First-principles data

1. gaseous Mn(acac), name: (acetylacetonato)manganese: ωB97M-V//ωB97X-D3(BJ) (remark: not checked against measurements) adiabatic electron affinity 0.58 eV
2. a 4-layer stack of MoS2 in AbA BcB AbA BcB stacking, sites lettered from the bottom, anions in capitals: optB86b-vdW (remark: not checked against measurements; this method probably binds layers somewhat too strongly) layer-layer binding energy per vdW interface 25.22 meV/Å²
3. cubic W(5 0 1) surface [Im-3m], stepped surface with (100) terraces, unreconstructed: r2SCAN+rVV10 on rescaled PBEsol geometries (remark: not checked against measurements) work function 4.11 eV; vs experimental value: W (Im-3m): work function = 103 kcal/mol (polycrystal, clean filament, thermionic emission)
4. As at the Σ3 (111)[1-10] symmetric tilt grain boundary in fcc Cu, one solute atom per 0.66 nm²: PBEsol (remark: the same calculation in r2SCAN missed its lab check) solute binding energy at the most stable site relative to a substitutional site in bulk Cu, negative if bound -0.02 eV